Computed values

AgAuSe in Cmcm, #63 by DFT-r2SCAN -> vibrational frequency with the highest IR intensity 228 1/cm, highest infrared intensity among the vibrational modes 35.1 km/mol, sum of infrared (IR) band intensities 125 km/mol, max. polar LO freq. 235 1/cm
Cu2HgO4 in I41/amd by DFT-r2SCAN -> vibrational frequency with the highest IR intensity 594 1/cm, highest infrared intensity among the vibrational modes 2305 km/mol, sum of infrared (IR) band intensities 3173 km/mol, max. polar LO freq. 671 1/cm
B8 MgTe by r2SCAN+rVV10 and r2SCAN -> vibrational frequency with the highest IR intensity 182 1/cm, highest infrared intensity among the vibrational modes 609 km/mol, sum of infrared (IR) band intensities 928 km/mol, max. polar LO freq. 269 1/cm; vs observed: MgTe (phase not stated): zone-centre LO phonon = 292 cm⁻¹ (300 K, Raman spectroscopy)
Cu₂O₂Sr in I4₁/amd, #141 by DFT-r2SCAN -> vibrational frequency with the highest IR intensity 590 1/cm, highest infrared intensity among the vibrational modes 582 km/mol, sum of infrared (IR) band intensities 1788 km/mol, max. polar LO freq. 653 1/cm
sinhalite (AlBMgO₄) by DFT-r2SCAN -> vibrational frequency with the highest IR intensity 922 1/cm, highest infrared intensity among the vibrational modes 857 km/mol, sum of infrared (IR) band intensities 5291 km/mol, max. polar LO freq. 1223 1/cm
CdS in R3m, #160 by r2SCAN+rVV10 and r2SCAN -> vibrational frequency with the highest IR intensity 236 1/cm, highest infrared intensity among the vibrational modes 361 km/mol, sum of infrared (IR) band intensities 551 km/mol, max. polar LO freq. 301 1/cm; vs observed: CdS (P63mc): zone-centre LO phonon = 38.2 meV
B₄LaO₁₂Sc₃ in C2/c, #15 by DFT-r2SCAN -> vibrational frequency with the highest IR intensity 1232 1/cm, highest infrared intensity among the vibrational modes 4413 km/mol, sum of infrared (IR) band intensities 22233 km/mol, max. polar LO freq. 1426 1/cm
defect chalcopyrite Al₂Te₄Zn by r2SCAN+rVV10 and r2SCAN -> vibrational frequency with the highest IR intensity 321 1/cm, highest infrared intensity among the vibrational modes 493 km/mol, sum of infrared (IR) band intensities 1765 km/mol, max. polar LO freq. 338 1/cm
AgNb3O8 in Ibam by DFT-r2SCAN -> vibrational frequency with the highest IR intensity 514 1/cm, highest infrared intensity among the vibrational modes 3914 km/mol, sum of infrared (IR) band intensities 19591 km/mol, max. polar LO freq. 832 1/cm
CsHf2(AsO4)3 in R-3c by DFT-r2SCAN -> vibrational frequency with the highest IR intensity 819 1/cm, highest infrared intensity among the vibrational modes 5810 km/mol, sum of infrared (IR) band intensities 16230 km/mol, max. polar LO freq. 1003 1/cm
CaFeLaO₆W in P1, #1 by r2SCAN+U and HSE06 -> vibrational frequency with the highest IR intensity 585 1/cm, highest infrared intensity among the vibrational modes 1098 km/mol, sum of infrared (IR) band intensities 10044 km/mol, max. polar LO freq. 765 1/cm
double perovskite Ba₂CaO₆Te by DFT-r2SCAN -> vibrational frequency with the highest IR intensity 650 1/cm, highest infrared intensity among the vibrational modes 2567 km/mol, sum of infrared (IR) band intensities 6873 km/mol, max. polar LO freq. 731 1/cm
CaO₅Ti₂ in Cmcm, #63 by DFT-r2SCAN -> vibrational frequency with the highest IR intensity 409 1/cm, highest infrared intensity among the vibrational modes 1959 km/mol, sum of infrared (IR) band intensities 7363 km/mol, max. polar LO freq. 1046 1/cm
CuLaSeTe in P2₁/c, #14 by r2SCAN+rVV10 and r2SCAN -> vibrational frequency with the highest IR intensity 157 1/cm, highest infrared intensity among the vibrational modes 155 km/mol, sum of infrared (IR) band intensities 912 km/mol, max. polar LO freq. 209 1/cm
AgCN₄H₄ in P1̄, #2 by r2SCAN+rVV10 and r2SCAN -> vibrational frequency with the highest IR intensity 2088 1/cm, highest infrared intensity among the vibrational modes 3005 km/mol, sum of infrared (IR) band intensities 4532 km/mol, max. polar LO freq. 3472 1/cm
Cl₆OSr₄ in P6₃mc, #186 by r2SCAN+rVV10 and r2SCAN -> vibrational frequency with the highest IR intensity 390 1/cm, highest infrared intensity among the vibrational modes 732 km/mol, sum of infrared (IR) band intensities 2583 km/mol, max. polar LO freq. 425 1/cm
Gd₃O₆Y in R3̄, #148 by r2SCAN and HSE06 -> vibrational frequency with the highest IR intensity 304 1/cm, highest infrared intensity among the vibrational modes 2756 km/mol, sum of infrared (IR) band intensities 8352 km/mol, max. polar LO freq. 614 1/cm
AsCl₂Hg₂ in C2/m, #12 by r2SCAN+rVV10 and r2SCAN -> vibrational frequency with the highest IR intensity 84 1/cm, highest infrared intensity among the vibrational modes 100 km/mol, sum of infrared (IR) band intensities 684 km/mol, max. polar LO freq. 288 1/cm
Zn2SiSe4 in I-42m by DFT-r2SCAN -> vibrational frequency with the highest IR intensity 422 1/cm, highest infrared intensity among the vibrational modes 587 km/mol, sum of infrared (IR) band intensities 1652 km/mol, max. polar LO freq. 440 1/cm
HoAG (Al₅Ho₃O₁₂) by DFT-r2SCAN -> vibrational frequency with the highest IR intensity 703 1/cm, highest infrared intensity among the vibrational modes 2590 km/mol, sum of infrared (IR) band intensities 14778 km/mol, max. polar LO freq. 860 1/cm
Ag3TaTe2Se2 in Cmm2 by r2SCAN+rVV10 and r2SCAN -> vibrational frequency with the highest IR intensity 253 1/cm, highest infrared intensity among the vibrational modes 66.7 km/mol, sum of infrared (IR) band intensities 182 km/mol, max. polar LO freq. 258 1/cm
Pd2SnO6 in C2/m by r2SCAN+rVV10 and r2SCAN -> vibrational frequency with the highest IR intensity 511 1/cm, highest infrared intensity among the vibrational modes 2111 km/mol, sum of infrared (IR) band intensities 5623 km/mol, max. polar LO freq. 634 1/cm
Li2C5O5·2H2O in C2/c by r2SCAN+rVV10 and r2SCAN -> vibrational frequency with the highest IR intensity 3250 1/cm, highest infrared intensity among the vibrational modes 5623 km/mol, sum of infrared (IR) band intensities 19790 km/mol, max. polar LO freq. 3568 1/cm
Na2GeTeO6 in P-31c by DFT-r2SCAN -> vibrational frequency with the highest IR intensity 522 1/cm, highest infrared intensity among the vibrational modes 2146 km/mol, sum of infrared (IR) band intensities 5058 km/mol, max. polar LO freq. 728 1/cm